Compound & Case & Functional & Remark & Overall reaction energy per atom removed [eV] \\
\hline
CaF2 surface with (111) orientation & reaction Ca* + 2 F* + HCl(g) → Ca vacancy + CaFCl(g) + HF(g) at a top Ca atom (originally bonded to 7 F), periodic surface cell, 1.52 nm² in area & rev-vdW-DF2//r²SCAN+rVV10 & r2SCAN+rVV10 missed its lab check on which materials etch & 5.75 \\